Stillinger-Weber (force field) gives Cd4HgSTe4 (R3m, No. 160) (+1.6% biaxial strain parallel to (0001)) a strain-induced change in total energy of 4.330 meV/atom and an average in-plane stress (σ_xx + σ_yy)/2 (tensile > 0) of 1.334 GPa.

DFT-PBEsol gives ScV2N2 (Immm) a cell volume per atom of 11.2 Å³/atom.